Crystal & Symmetry & Case & Functional & Remark & Result & measured \\
\hline
tetragonal Tl$_{24}$MgHg$_{7}$Br$_{40}$ & I$\bar{4}$m2 & (101)-oriented surface & r²SCAN & - & surface formation energy 0.12 J/m² & - \\
rhombohedral CdZn$_{4}$Se$_{5}$ & R3m & - & r2SCAN+rVV10 & - & ΔH$_{f}$ -0.79 eV atom⁻¹ & - \\
cubic RhAsSe & P2$_{1}$3 & (100)-oriented surface & r²SCAN & - & ionization potential 5.14 eV & - \\
triclinic Sr$_{4}$BiZrV$_{6}$O$_{22}$ & P1 & - & r²SCAN & - & bulk modulus 74 GPa & - \\
triclinic Ca$_{3}$NiTi$_{8}$F$_{40}$ & P1 & - & PBEsol & - & modulus of rigidity (G) 11 GPa; Young's modulus 29 GPa & - \\
monoclinic Ca$_{2}$Nd$_{2}$FeNb$_{3}$O$_{14}$ & P2/c & Zn interstitial ($\mathrm{Zn_{i}}$) & r2SCAN+U & 4f moments left out & E$_{bind}$ (single Zn interstitial) -1.38 eV; insertion voltage for a single Zn atom -0.69 V; effective volume of one added zinc atom 17.1 Å3; difference in total cell magnetic moment (with minus without one interstitial Zn atom) 0.00 μ_B & - \\
hexagonal NbSe & P6$_{3}$/mmc & - & r2SCAN+rVV10 & - & modulus of rigidity (G) 82 GPa; Young's modulus 210 GPa & - \\
orthorhombic Y$_{2}$Co$_{2}$Cu & Immm & (112)-oriented surface & r²SCAN & - & workfunction 3.34 eV & - \\
InSnBi & Pnma & (101) surface & r2SCAN+rVV10 & - & surface formation energy 0.41 J/m² & - \\
PbO2 & Pnma & - & r²SCAN & - & crystallographic density D$_{x}$ 9.93 g cm⁻³; formation energy ΔE$_{cp}$ relative to the most competing phases 65 meV/atom; cohesive energy of the solid 3.73 eV atom⁻¹; density of states at the Fermi energy 0.02 per eV per atom & PbO2 (P42/mnm): cohesive energy 3.34 eV per atom (heats of formation); PbO2 (plattnerite, P42/mnm): density 9.64 g/cm³ \\
Ge2TeSe & R-3m & (10-14) surface & r2SCAN+rVV10 & - & ionization potential 4.44 eV & - \\
orthorhombic Ti$_{3}$W$_{2}$MoB$_{4}$ & Amm2 & - & r²SCAN & −3.25 eV on another face & OH adsorption energy using the regularized-restored SCAN (r²SCAN) functional -2.43 eV & - \\